First-principles data

Al on Si's site next to Be on Si's site in 4H-SiC in P63mc (4H polytype, charge 0, spin 1/2, on the hexagonal site of Si and the quasi-cubic site of Si, about Cs symmetry, nucleus: C with 1 Be at 1.74 Å, 2 Si at 1.85 Å and 1 Al at 2.08 Å, 3.05 Å from the atom with the most spin) was studied in PBEsol on HSE06 geometries (remark: the ground state is unsure; a mean over unlike nuclei or directions; may be spin-contaminated), where its net spin on the atom (in its Voronoi cell) equals 0.037 electrons.

Al on Zr's site next to La on Zr's site in monoclinic ZrO2 in P21/c (charge -1, spin 1/2, about C1 symmetry, nucleus: La with 7 O at 2.24 to 2.52 Å, part of the defect, 2.5 Å from the atom with the most spin) was studied in HSE06 (remark: this charge is never the stable one), where its net spin on the atom (in its Voronoi cell) equals 0.013 electrons, its net s spin on the atom (in its PAW sphere) equals 0.002 electrons, its net p spin on the atom (in its PAW sphere) equals 0.007 electrons, its net d spin on the atom (in its PAW sphere) equals 0.002 electrons and its net f spin on the atom (in its PAW sphere) equals 0.002 electrons.

The (N_i + Zr_Hf) complex in monoclinic hafnia (charge 0, spin 1/2, about C1 symmetry, nucleus: Hf with 7 O at 2.07 to 2.29 Å and 1 N at 2.21 Å, 2.21 Å from the atom with the most spin) was studied in r2SCAN on HSE06 geometries (remark: this charge is never the stable one), where its net spin on the atom (in its Voronoi cell) equals -0.009 electrons.

Within DD-PBE0 on HSE06 geometries, the (Ti_Hf + Al_Hf) complex in HZO in No. 7 (polar orthorhombic phase, Hf and Zr in alternate (001) planes, charge 0, spin 1/2, about C1 symmetry, nucleus: Ti with 7 O at 1.84 to 2.71 Å, part of the defect, 2.71 Å from the atom with the most spin) (remark: a lower, rearranged state exists) is found to have a net spin on the atom (in its Voronoi cell) of -0.005 electrons.

Within r2SCAN on HSE06 geometries, the (Te_Si + Bi_Si) complex in silicon (charge 0, spin 1/2, about C3v symmetry, nucleus: Si with 4 Si at 2.36 Å, 4.48 Å from the atom with the most spin, mean of 3 alike, the higher in isotropic coupling's size of 2 such) (remark: probably depends on the cell's size) is found to have a net spin on the atom (in its Voronoi cell) of 0.002 electrons.

The (Si_Hf + F_O) complex in hafnon (hafnium silicate) (charge +2, spin 1/2, about C1 symmetry, nucleus: Si with 4 O at 1.57 to 1.67 Å, 1.67 Å from the atom with the most spin) was studied in PBEsol on HSE06 geometries, where its net spin on the atom (in its Voronoi cell) equals -0.011 electrons.

Within HSE06, the (Si_Ge + N_Ge) complex in germanium (at the measured lattice, charge 0, spin 1/2, about Cs symmetry, nucleus: Ge with 4 Ge at 2.45 Å, 6.17 Å from the atom with the most spin, mean of 2 alike) is found to have a net spin on the atom (in its Voronoi cell) of 0.020 electrons, a net s spin on the atom (in its PAW sphere) of 0.003 electrons and a net p spin on the atom (in its PAW sphere) of 0.009 electrons.

The (P_In + C_P) complex in indium phosphide (charge 0, spin 1/2, about Cs symmetry, nucleus: P with 4 In at 2.56 to 2.57 Å, 4.33 Å from the atom with the most spin) was studied in HSE06, where its net spin on the atom (in its Voronoi cell) equals 0.029 electrons, its net s spin on the atom (in its PAW sphere) equals 0.004 electrons and its net p spin on the atom (in its PAW sphere) equals 0.012 electrons.

Within DD-PBE0 on HSE06 geometries, the (Si_Al + Hf_Al) complex in α-aluminum oxide (charge -1, spin 1/2, about C3 symmetry, nucleus: Si with 3 O at 1.87 Å, part of the defect and with the most spin) (remark: this charge is never the stable one) is found to have a net spin on the atom (in its Voronoi cell) of 0.490 electrons.

The (Ti_Si + Si_N) complex in β-silicon nitride (charge 0, spin 1/2, on the N site with 3 Si at a mean 1.73 Å, about Cs symmetry, nucleus: Si with 3 N at 1.85 to 1.99 Å, part of the defect, 2.64 Å from the atom with the most spin) was studied in HSE06, where its net spin on the atom (in its Voronoi cell) equals 0.011 electrons and its net p spin on the atom (in its PAW sphere) equals 0.006 electrons.

Within DD-PBE0 on HSE06 geometries, the (Zr_La + F_O) complex in hexagonal lanthana (charge -1, spin 1/2, on the O site with 6 La at a mean 2.73 Å, about C1 symmetry, nucleus: La with 7 O at 2.31 to 2.78 Å, 6.68 Å from the atom with the most spin) (remark: the cell is far too small for this state) is found to have a net spin on the atom (in its Voronoi cell) of 0.004 electrons.

The (O_i + Zr_Si) complex in α-quartz silica in No. 154 (charge +1, spin 1/2, about C1 symmetry, nucleus: Si with 4 O at 1.60 to 1.62 Å, 3.61 Å from the atom with the most spin) was studied in HSE06, where its net spin on the atom (in its Voronoi cell) equals 0.000 electrons.